Calculations on an O atom (bonded to 2 In and 2 Zn at 2.04 to 2.13 Å) in amorphous indium zinc oxide with an atomic In:Zn ratio of 1:2 (non-defective cell, melt-quench realization 6) with r2SCAN with semicore states (remark: such values missed their lab check; a learned potential made the glass; the sign means little, as η is near 1) yield an electric quadrupole coupling constant C_Q of the O-17 nucleus of -2.03 MHz. Calculations on an O atom (bonded to 1 In and 2 Ga; 3.09 Å from the defect) at interstitial H (charge +1; as a hydroxyl; nearest metals Ga at 2.5 Å, In at 2.7 Å, In at 2.7 Å, Ga at 2.8 Å and In at 3.1 Å) in amorphous In-Ga oxide (In:Ga = 1:1) with HSE06 on r2SCAN geometries (remark: such values missed their lab check; a learned potential made the glass) yield an electric quadrupole coupling constant C_Q of the O-17 nucleus of 5.33 MHz. With LAK on r2SCAN geometries, we obtain for an O atom (bonded to 3 In and 1 Zn at 2.02 to 2.24 Å) in amorphous 2:1:2 indium-gallium-zinc oxide (non-defective cell, melt-quench realization 6) (remark: such values missed their lab check; a learned potential made the glass) an electric quadrupole coupling constant C_Q of the O-17 nucleus of 2.31 MHz. With LAK on r2SCAN geometries, we obtain for an O atom (bonded to 3 In and 1 Zn; 2.70 Å from the defect) at an O vacancy with one H 2.5 Å away (charge -1; as H on metal; the missing O was bonded to 2 In and 2 Zn; the metals nearest to the vacant site are In at 1.6 Å, In at 1.9 Å, In at 2.5 Å, Zn at 2.5 Å and Zn at 2.8 Å) in amorphous 5:1:6 indium-gallium-zinc oxide (remark: such values missed their lab check; a learned potential made the glass; it may ionize in a larger cell; metals trap two of the electrons, and in HSE06 such forms are almost never as stable as charge +1; includes a lasting rearrangement of the glass) an electric quadrupole coupling constant C_Q of the O-17 nucleus of 3.02 MHz. With HSE06 on r2SCAN geometries, we obtain for an O atom (bonded to 3 In; 2.51 Å from the defect) at an O vacancy (charge +2; the missing O was bonded to 3 In and 1 Zn; nearest metals Zn at 2.0 Å, In at 2.4 Å, In at 2.5 Å, In at 2.6 Å and In at 3.3 Å) in amorphous In-Zn oxide (In:Zn = 2:1) (remark: such values missed their lab check; a learned potential made the glass; the sign means little, as η is near 1) an electric quadrupole coupling constant C_Q of the O-17 nucleus of 4.06 MHz. With LAK on r2SCAN geometries, we obtain for an O atom (bonded to 3 In and 1 Ga at 1.87 to 2.47 Å) in amorphous In-Ga-Zn oxide (In:Ga:Zn = 5:1:3) (defect-free, quenched sample 6) (remark: such values missed their lab check; a learned potential made the glass) an electric quadrupole coupling constant C_Q of the O-17 nucleus of -2.56 MHz. With HSE06 on r2SCAN geometries, we obtain for an O atom (bonded to 2 In and 1 Ga; 2.89 Å from the defect) at an O vacancy holding one H (charge +1; as H on metal; the missing O was bonded to 2 In, 1 Ga and 1 Zn; nearest metals In at 2.0 Å, Zn at 2.1 Å, In at 2.4 Å, Ga at 3.0 Å and Ga at 3.3 Å) in amorphous 1:3:2 indium-gallium-zinc oxide (remark: such values missed their lab check; a learned potential made the glass) an electric quadrupole coupling constant C_Q of the O-17 nucleus of 4.06 MHz. Calculations on an O atom (bonded to 1 Ga and 2 Zn; 2.92 Å from the defect) at an O vacancy (charge +2; the missing O was bonded to 1 Ga and 2 Zn; nearest metals Zn at 1.7 Å, Ga at 2.6 Å, Zn at 3.1 Å, Zn at 3.2 Å and Ga at 3.3 Å) in amorphous Ga-Zn oxide (Ga:Zn = 1:2) with HSE06 on r2SCAN geometries (remark: such values missed their lab check; a learned potential made the glass) yield an electric quadrupole coupling constant C_Q of the O-17 nucleus of 3.38 MHz. With r2SCAN with semicore states, we obtain for an O atom (bonded to 1 In and 2 Ga at 1.82 to 2.14 Å) in amorphous indium gallium oxide with an atomic In:Ga ratio of 1:2 (non-defective cell, melt-quench realization 7) (remark: such values missed their lab check; a learned potential made the glass) an electric quadrupole coupling constant C_Q of the O-17 nucleus of 4.29 MHz. Calculations on an O atom (bonded to 4 In; 3.10 Å from the defect) at an O vacancy holding one H (charge +1; as H on metal; the missing O was bonded to 4 In; nearest metals In at 2.0 Å, In at 2.2 Å, In at 2.3 Å, In at 2.6 Å and In at 3.6 Å) in amorphous indium gallium oxide with an atomic In:Ga ratio of 2:1 with r2SCAN meta-GGA (remark: such values missed their lab check; a learned potential made the glass) yield an electric quadrupole coupling constant C_Q of the O-17 nucleus of 2.38 MHz and a quadrupolar asymmetry parameter η$_{Q}$ of 0.58. With HSE06 on r2SCAN geometries, we obtain for an O atom (bonded to 3 Ga; 2.86 Å from the defect) at an O vacancy (charge 0; the missing O was bonded to 3 Ga; nearest metals Ga at 1.7 Å, Ga at 1.7 Å, Ga at 2.1 Å, Ga at 3.1 Å and Ga at 3.2 Å) in Ga$_{2}$O$_{3}$ (amorphous) (remark: such values missed their lab check; a learned potential made the glass) an electric quadrupole coupling constant C_Q of the O-17 nucleus of 5.84 MHz. Calculations on an O atom (bonded to 4 Zn; 3.30 Å from the defect) at an O vacancy holding one H (charge -1; as H on metal; the missing O was bonded to 1 Ga and 3 Zn; nearest metals Ga at 1.8 Å, Zn at 1.9 Å, Zn at 2.5 Å, Zn at 2.9 Å and Zn at 3.3 Å) in amorphous 2:1:3 indium-gallium-zinc oxide with HSE06 on r2SCAN geometries (remark: such values missed their lab check; a learned potential made the glass; it may ionize in a larger cell; metals trap two of the electrons, and in HSE06 such forms are almost never as stable as charge +1) yield an electric quadrupole coupling constant C_Q of the O-17 nucleus of 2.65 MHz. With LAK on r2SCAN geometries, we obtain for an O atom (bonded to 2 Ga and 2 Zn at 1.85 to 2.09 Å) in amorphous gallium zinc oxide with an atomic Ga:Zn ratio of 1:1 (non-defective cell, melt-quench realization 4) (remark: such values missed their lab check; a learned potential made the glass) an electric quadrupole coupling constant C_Q of the O-17 nucleus of -2.97 MHz. With LAK on r2SCAN geometries, we obtain for an O atom (bonded to 3 Ga; 3.01 Å from the defect) at an O vacancy (charge 0; the missing O was bonded to 1 In, 1 Ga and 1 Zn; nearest metals In at 1.3 Å, Ga at 1.7 Å, Zn at 3.2 Å, In at 3.4 Å and Zn at 3.5 Å) in amorphous 1:2:1 indium-gallium-zinc oxide (remark: such values missed their lab check; a learned potential made the glass; includes a lasting rearrangement of the glass) an electric quadrupole coupling constant C_Q of the O-17 nucleus of 6.05 MHz. Calculations on an O atom (bonded to 2 Ga; 3.73 Å from the defect) at interstitial H (charge +1; as a hydroxyl; nearest metals Ga at 2.3 Å, Zn at 2.4 Å, Zn at 2.8 Å, Ga at 3.0 Å and Ga at 3.3 Å) in amorphous Ga-Zn oxide (Ga:Zn = 5:1) with r2SCAN meta-GGA (remark: such values missed their lab check; a learned potential made the glass) yield an electric quadrupole coupling constant C_Q of the O-17 nucleus of 4.47 MHz and a quadrupolar asymmetry parameter η$_{Q}$ of 0.58. With HSE06 on r2SCAN geometries, we obtain for an O atom (bonded to 3 In and 1 Zn; 3.53 Å from the defect) at an O vacancy (charge +2; the missing O was bonded to 1 In, 1 Ga and 2 Zn; nearest metals Ga at 2.3 Å, Zn at 2.3 Å, Zn at 2.5 Å, In at 2.6 Å and Zn at 3.1 Å) in amorphous 3:2:1 indium-gallium-zinc oxide (remark: such values missed their lab check; a learned potential made the glass) an electric quadrupole coupling constant C_Q of the O-17 nucleus of -3.45 MHz. With r2SCAN meta-GGA, we obtain for an O atom (bonded to 3 In and 1 Zn; 3.06 Å from the defect) at an O vacancy holding two H (charge 0; as two H on metals; the missing O was bonded to 1 In, 1 Ga and 2 Zn; nearest metals Ga at 1.6 Å, Zn at 1.9 Å, In at 2.5 Å, Zn at 2.7 Å and Zn at 3.4 Å) in amorphous 4:2:3 indium-gallium-zinc oxide (remark: such values missed their lab check; a learned potential made the glass; the sign means little, as η is near 1) an electric quadrupole coupling constant C_Q of the O-17 nucleus of 2.28 MHz and a quadrupolar asymmetry parameter η$_{Q}$ of 0.96. Calculations on an O atom (bonded to 2 In and 1 Ga; 3.21 Å from the defect) at an O vacancy holding one H (charge -1; as H on metal; the missing O was bonded to 1 In and 2 Ga; nearest metals In at 1.8 Å, Ga at 2.0 Å, Ga at 2.2 Å, Ga at 3.3 Å and Ga at 3.5 Å) in amorphous indium gallium oxide with an atomic In:Ga ratio of 1:5 with r2SCAN meta-GGA (remark: such values missed their lab check; a learned potential made the glass; metals trap two of the electrons, and in HSE06 such forms are almost never as stable as charge +1) yield an electric quadrupole coupling constant C_Q of the O-17 nucleus of 3.47 MHz and a quadrupolar asymmetry parameter η$_{Q}$ of 0.44. Calculations on an O atom (bonded to 2 Ga and 1 Zn at 1.82 to 1.97 Å) (the lower in coupling of 2 such) in amorphous gallium zinc oxide with an atomic Ga:Zn ratio of 2:1 (non-defective cell, melt-quench realization 8) with LAK on r2SCAN geometries (remark: such values missed their lab check; a learned potential made the glass) yield an electric quadrupole coupling constant C_Q of the O-17 nucleus of 4.77 MHz. With HSE06 on r2SCAN geometries, we obtain for an O atom (bonded to 3 In and 1 Zn; to 2 In and 2 Zn without the defect; 2.01 Å from the defect) at an O vacancy with one H 4.1 Å away (charge -1; as H on metal; the missing O was bonded to 2 In and 2 Zn; the metals nearest to the vacant site are Zn at 1.6 Å, In at 1.8 Å, In at 2.5 Å, In at 3.1 Å and Zn at 3.3 Å) in amorphous In-Zn oxide (In:Zn = 1:1) (remark: such values missed their lab check; a learned potential made the glass; metals trap two of the electrons, and in HSE06 such forms are almost never as stable as charge +1) an electric quadrupole coupling constant C_Q of the O-17 nucleus of -0.88 MHz. With r2SCAN meta-GGA, we obtain for an O atom (bonded to 3 Ga; 2.82 Å from the defect) at an O vacancy (charge 0; the missing O was bonded to 1 In and 2 Ga; nearest metals In at 1.2 Å, Ga at 1.6 Å, Ga at 3.2 Å, Ga at 3.3 Å and Ga at 3.4 Å) in amorphous In-Ga-Zn oxide (In:Ga:Zn = 1:4:1) (remark: such values missed their lab check; a learned potential made the glass; includes a lasting rearrangement of the glass) an electric quadrupole coupling constant C_Q of the O-17 nucleus of 5.77 MHz and a quadrupolar asymmetry parameter η$_{Q}$ of 0.36. With LAK on r2SCAN geometries, we obtain for an O atom (bonded to 3 In and 1 Zn; 2.29 Å from the defect) at an O vacancy holding one H (charge -1; as H on metal; the missing O was bonded to 4 In; nearest metals In at 1.7 Å, In at 2.4 Å, In at 2.4 Å, In at 2.8 Å and Zn at 3.4 Å) in amorphous In-Zn oxide (In:Zn = 5:1) (remark: such values missed their lab check; a learned potential made the glass; metals trap two of the electrons, and in HSE06 such forms are almost never as stable as charge +1) an electric quadrupole coupling constant C_Q of the O-17 nucleus of 3.03 MHz. With r2SCAN with semicore states, we obtain for an O atom (bonded to 2 In and 1 Ga at 1.93 to 2.12 Å) in amorphous 2:3:1 indium-gallium-zinc oxide (non-defective cell, melt-quench realization 6) (remark: such values missed their lab check; a learned potential made the glass) an electric quadrupole coupling constant C_Q of the O-17 nucleus of 3.24 MHz. Calculations on an O atom (neighbours Zn at 1.92 Å (which has 4 O), Zn at 1.96 Å (3 O), Zn at 1.98 Å (3 O), In at 2.20 Å (5 O); 2.82 Å from the defect) at an O vacancy holding two H (charge 0; as two H on metals; the missing O was bonded to 1 Ga and 2 Zn; nearest metals Ga at 1.9 Å, Zn at 1.9 Å, Zn at 2.1 Å, Zn at 3.1 Å and Ga at 3.3 Å) in amorphous 1:1:2 indium-gallium-zinc oxide with HSE06 on r2SCAN geometries (remark: such values missed their lab check; a learned potential made the glass) yield an electric quadrupole coupling constant C_Q of the O-17 nucleus of -2.87 MHz and a quadrupolar asymmetry parameter η$_{Q}$ of 0.52.